gas-phase reaction Pb(OiPr)4 → PbH(OiPr)3 + Me2CO by ωB97M-V//PBE0-D3(BJ) (remark: not checked against measurements) => activation enthalpy at 298 K (one step) 178.2 kJ/mol, Gibbs energy of activation at 298 K and 1 bar (one step) 172 kJ/mol, Gibbs energy of activation at 500 K and 1 bar (one step) 167 kJ/mol, Gibbs energy of activation at 700 K and 1 bar (one step) 163 kJ/mol
gas-phase reaction Ti(NMe2)3(OtBu) → Ti(NMe2)3(OH) + Me2C=CH2 by r2SCAN-D4//ωB97M-V (remark: not checked against measurements) => activation enthalpy at 298 K (one step) 224.5 kJ/mol
gas-phase reaction Ti(N(CH3)2)3Cp → Ti(CH3NCH2)(N(CH3)2)Cp + HN(CH3)2 by r2SCAN+rVV10//PBE0-D3(BJ) (remark: the same calculation in ωB97M-V missed its lab check on main-group barriers; the saddle lies below the separated products) => activation enthalpy at 298 K (one step) 108.9 kJ/mol
gas-phase reaction Al(acac)3 + NH3 → Al(NH2)(acac)2 + Hacac, acac: acetylacetonato by ωB97M-V (remark: not checked against measurements; the saddle lies below the separated products; the barrier from the reactants' complex may be much higher) => activation enthalpy at 298 K (one step, from separated reactants) 132.0 kJ/mol, Gibbs energy of activation at 298 K and 1 bar (one step, from separated reactants) 175 kJ/mol, Gibbs energy of activation at 500 K and 1 bar (one step, from separated reactants) 205 kJ/mol, Gibbs energy of activation at 700 K and 1 bar (one step, from separated reactants) 235 kJ/mol, activation entropy at 298 K and 1 bar (one step, from separated reactants) -144 J/(mol K)